Simulation summary

## Ag7Cu(P2O7)4 (C2, no. 5)
r²SCAN, with HSE06's ε∞ results
highest vibration at Γ, with the longitudinal shift: 1238 cm⁻¹